First-principles data

We ran HSE06-D3(BJ)//r2SCAN+rVV10 with a ωB97M-V cluster correction on the reaction H* + H* → H2(g) (recombinative desorption) at the two atoms of one dimer (Ge-H and Ge-H) on H-covered Si(001)-2×1, with its top two layers of Ge (A = 2.36 nm² per surface cell) (remark: r2SCAN+rVV10 missed its lab check on barriers; a higher saddle may lie on the way; a lower path may exist; other bonds change too; the surface rearranged as it relaxed) and found that its activation barrier is 2.53 eV and its reverse barrier (from the adsorbed products) is 1.13 eV.
When gaseous WCl(OiPr)5 is calculated with PBE0-D3(BJ), the W-Cl distance (centre to ligand) is 2.466 Å, the shortest W-O distance (centre to ligand) is 1.865 Å, the longest W-O distance (centre to ligand) is 1.885 Å, the intrinsic atomic orbital charge on the central W is 1.92 e and the Bader charge on the central W is 3.15 e.
When the reaction Al(N(CH3)2)* + H* → Al* + HN(CH3)2* on Al-terminated RuAl(100) is calculated with RPBE//rev-vdW-DF2 (remark: this method puts whole depositions too far uphill), the reaction energy (each species adsorbed separately) is 0.37 eV.
When the reaction O-[C5H13O2Si]* + Ru(EtCp)2 → O-Ru(EtCp)* + [C5H13O2Si]EtCp* (Ru(EtCp)2 = bis(ethylcyclopentadienyl)ruthenium) at a full inhibitor layer of trimethoxy(propyl)silane (bound by Si(nPr)(OMe)3 + H* → SiC5H13O2* + CH4O; 2.5 per nm²), less one molecule per cell, on amorphous HfO2 with 6.7 OH/nm² (A = 1.19 nm² per cell) is calculated with optB88-vdW//r2SCAN+rVV10 (remark: not checked against measurements; from a constrained structure, not a true saddle; one patch of a glass that a learned potential made), the transition-state energy (relative to the separated reactants) is 4.35 eV and the activation barrier (from the adsorbed state) is 5.62 eV.
We ran transition-state theory on r2SCAN+rVV10 on the reaction MoO2Cl2 → MoOCl2* + O* at a full inhibitor layer of acetylacetone (enol) (bound by Hacac → C5H7O2* + ½ H2; 2.7 per nm²) on clean Co(0001) surface (lateral cell area 1.47 nm², under 10 Pa of gas) (remark: not checked against measurements; from a constrained structure, not a true saddle; the inhibitors move aside, over an unknown barrier; the top may be a constrained point on the way into the layer; with estimated vibrations) and found that its log10 of the reverse rate constant in s⁻¹ (400 °C) is 4.7.
We ran r2SCAN+rVV10//rev-vdW-DF2 on cyclo[CH2CH2CH2CH2CH2CH] adsorbed on Al-terminated γ-TiAl(110) (remark: the same calculation in rev-vdW-DF2 missed its lab check; the slab's lower magnetic state isn't used) and found that its formation energy (against CH4(g) and H2(g)) is 4.84 eV.
We ran DFT (r2SCAN) on grain-boundary Mn in fcc Cu (Σ9 asymmetric tilt, planes (111)/(-1-15), axis [1-10]) (solute concentration at the boundary of 1 atom/1.00 nm²) (remark: not checked against measurements) and found that its free-surface segregation energy from a substitutional site in bulk Cu (negative if bound) (solute left where the cleavage finds it) is -0.12 eV.
When antipolar orthorhombic (Pbca) ZrO2 with Ge on 12.5% of the cation sites, with the dopants filling adjacent cation planes in turn, normal to the polar phase's a axis (no external stress, supercell composition Zr28Ge4O64) is calculated with DFT (r2SCAN) (remark: not checked against measurements), the shortest edge of the pseudocubic cell is 5.053 Å, the middle edge of the pseudocubic cell is 5.092 Å and the longest edge of the pseudocubic cell is 5.209 Å.
When Ba2Mg17 (R-3m, rhombohedral) (cell and coordinates from the r²SCAN meta-GGA) is calculated with DFT (r2SCAN), the product ρλ of resistivity and mean free path (constant mean free path, along a) is 23.3 ×10⁻¹⁶ Ω m², the product ρλ of resistivity and mean free path (constant mean free path, along c) is 19.2 ×10⁻¹⁶ Ω m² and the product ρλ of resistivity and mean free path (constant mean free path, from the conductivity's mean over directions) is 21.8 ×10⁻¹⁶ Ω m².
We ran hybrid DFT (HSE06) on polar orthorhombic (Pca21) ZrO2 with Y on 6.25% of the cation sites and compensating vacancies on 1.56% of the O sites, with the dopants filling adjacent cation planes in turn, normal to the polar phase's c axis (stress-free, Zr30Y2O63 cell) (remark: not checked against measurements) and found that its Hill bulk modulus is 205 GPa and its Hill shear modulus is 96 GPa.
We ran BEEF-vdW on rescaled rev-vdW-DF2 geometries on Sb_Si in MoSi2(112) (tetragonal phase, Si termination, depth 0.5 Å) (remark: the same calculation in rev-vdW-DF2 missed its lab check on pure metals) and found that its substitution energy (Sb taken from gaseous SbH3 minus 3/2 H2, Si returned to solid Si) is -1.40 eV and its segregation energy (from the like site 4.4 Å deep, negative if this site is favored) is -1.92 eV.
We ran B2GP-PLYP-D3(BJ)//ωB97X-D3(BJ) on the gas-phase ion-pair formation e⁻ + MoMeF3 → MoF3⁻ + CH3⁺ + e⁻ (remark: not checked against measurements; a ground state's spin is unsure) and found that its thermochemical threshold energy at 0 K is 10.82 eV.